At the r²SCAN level, Zn₄SSeTe₂ (space group #38) shows a formation energy of -0.69 eV per atom. According to HSE06, Hf<sub>4</sub>InPtN<sub>2</sub> (space group P-6m2) has a formation energy of -1.20 eV per atom. At the r²SCAN level, LiPtGa (space group P6<sub>3</sub>/mmc) shows a formation energy of -0.73 eV per atom. At the MS-B86bl level, VFeF6 (space group R-3) (remark: doubtful: it includes the strain energy of another functional's geometry) shows a formation energy of -2.47 eV per atom. At the optB86b-vdW level, LiNaAlGaS4 (space group I-4) shows a formation energy of -1.23 eV per atom. At the r2SCAN+rVV10 level, Sr4Zr3PbO12 (space group Im-3m) shows a formation energy of -3.18 eV per atom. At the HSE06 level, YBO<sub>2</sub>Se (space group Cmc2<sub>1</sub>) shows a formation energy of -2.66 eV per atom. According to r²SCAN, Li2MgCd (space group Fm-3m) has a formation energy of -0.17 eV per atom.